DFT results

| crystal | space group | system | method | remark | result |
|---|---|---|---|---|---|
| Ge(111), with one H on each top Ge atom | - | etch step (*Ge)3GeI + HI(g) → (*Ge)2GeI2 + *GeH (HI breaking the Ge-Ge back bond), 1.25 nm² cell | rev-vdW-DF2//r2SCAN+rVV10 | not checked against measurements | adsorption energy before reaction (negative if bound) -0.22 eV; ΔE (separated reactants → product, best site) 0.64 eV |
| reaction Rh(Cp)* + O* → Rh(cyclo[CCHCHCHCH])* + OH* on Rh(111) | - | - | harmonic transition-state theory on r2SCAN+rVV10//rev-vdW-DF2 | the same calculation in rev-vdW-DF2 missed its lab check on barriers; an adsorbate's ring lies on the surface, and has nearly left its metal; the slab's lower magnetic state isn't used | base-10 logarithm of the per-site reverse rate constant in s⁻¹ at 300 °C and unit coverages 0.4 |
| cubic Sc2O3 | Ia-3 | Na on Sc's site, on the 8a site with 6 O neighbours at a mean 2.12 Å | r2SCAN with HSE06 band edges + a polaron self-interaction correction | a charge may not be stable | zero-phonon transition energy for electron capture by the q = -1 defect 4.41 eV; relaxation energy for electron capture in charge state -1 1.14 eV; mean energy of the phonons coupled to electron capture by a center of charge -1 60 meV; lower bound on the HR factor for electron capture at charge -1 19.1; classical ΔEb for nonradiative electron capture at charge -1 2.36 eV; spectral width of the emission at room temperature (e⁻ capture, initial q = -1) 0.68 eV |
| regular As-As bond with added O near the interface of Al2O3 on As-terminated In0.5Ga0.5As(001) | - | depth 1.2 Å in the In0.5Ga0.5As, upper As-terminated (001) face against Al2O3, interface 1 | r2SCAN meta-GGA | one site in one model; one charge is only metastable; the passivant doesn't stay bonded at the defect; a nearby site is lower; a lower state of another sort isn't counted; includes a wider rearrangement of the stack; the same calculation in HSE06 missed its lab check | energy of the 0/-1 transition level relative to the valence-band edge of In0.5Ga0.5As 0.93 eV |
| amorphous ternary oxide containing indium and gallium in a mole ratio of 1 to 2 | - | H atom (of a hydroxyl; nearest O at 0.979 and 1.85 Å; its O has In at 2.17 Å (which has 5 O), In at 2.19 Å (6 O)) at an O vacancy holding two H (charge +2; as one H on metal and a hydroxyl; the missing O was bonded to 2 Ga; nearest metals Ga at 1.8 Å, Ga at 2.0 Å, Ga at 2.7 Å, In at 3.3 Å and In at 3.5 Å) | r2SCAN meta-GGA | such values missed their lab check, which had only other elements; a learned potential made the glass | ²H quadrupolar coupling constant (C_Q) 0.250 MHz; η (EFG) 0.06 |
| amorphous ternary oxide containing indium and gallium in a mole ratio of 1 to 1 | - | O atom (neighbours Ga at 1.83 Å (which has 4 O), Ga at 1.90 Å (4 O), In at 2.13 Å (6 O)), sample 6, generated by quenching, no defect introduced | r2SCAN meta-GGA | not checked against measurements; a learned potential made the glass | O 1s binding energy shift without final-state effects, relative to the O average in the defect-free film 0.05 eV |
| reaction AlH3(N(CH3)3)* → AlH3* + N(CH3)3* on Al/Rh-terminated RhAl(110) precovered with 15.8 Al per nm² | - | in-plane cell area 1.01 nm² | harmonic transition-state theory on rev-vdW-DF2 | this method missed its lab check on clean surfaces' barriers; the barrier may be too high, as the path starts above the reactants' lowest state; the surface itself rearranges; may be too fast, as any rise to the separated fragments isn't counted | log₁₀ of the surface reaction probability per collision from the gas phase at 300 °C -0.2 |
| h-BN | - | O replacing N next to antisite B on the N sublattice, at the measured lattice, charge +1, atom: O with 3 B at 1.46 to 1.52 Å, part of the defect | HSE06 ΔSCF on r2SCAN geometries | such values missed their lab check | ΔEB(O 1s) relative to O_N (q = +1) -0.34 eV |
| aluminum nitride (AlN) | - | Li replacing Al next to Ga replacing Al, charge -2, atom: Li with 4 N at 2.01 to 2.06 Å, part of the defect | HSE06 ΔSCF on r2SCAN geometries | such values missed their lab check, which had only other elements | ΔEB(Li 1s) relative to Li_Al (q = -2) -0.02 eV |
| wet-chemical oxidation of the Ge-Ge bond in the germanium model cluster GeH(OH)2-GeH3 by aqueous H2O2 containing NH3 | - | +3 explicit H2O, [preassociated etchant] = 1 M, stepwise oxidation | ωB97M-V/SMD//B3LYP-D4 | this method missed its lab check; the change with temperature is unreliable; ωB97M-V's barriers for Ge and SiGe are far above those from measured etch rates | ΔG‡ at 80 °C (maximum rise in G from the reactants or any prior minimum) 121.2 kJ/mol; common logarithm of the transition-state theory (TST) rate per bond per second with 1 molar pre-associated etchant at 80 °C -5.1 |
| the gas-phase protolysis MoO2I2 + (CH3)3CNH2 → MoO2((CH3)3CNH)I + HI | - | - | transition-state theory with Eckart tunneling on PBE0-D3(BJ)//ωB97X-D3(BJ) | the same calculation in ωB97M-V missed its lab check on rates | log10 rate constant (cm3 molecule-1 s-1, 100 °C, high-P limit) -18.9; log10 rate constant (cm3 molecule-1 s-1, 200 °C, high-P limit) -18.2; log10 rate constant (cm3 molecule-1 s-1, 300 °C, high-P limit) -17.7; log10 rate constant (cm3 molecule-1 s-1, 400 °C, high-P limit) -17.4 |
| LaCl3(10-10) | - | reaction La* + Cl* + H2O(g) → La(OH)* + HCl(g) at a top La atom (originally bonded to 8 Cl), 1.96 nm² cell | rev-vdW-DF2//r2SCAN+rVV10 | not checked against measurements | ligand uptake energy (negative = exothermic) 0.33 eV |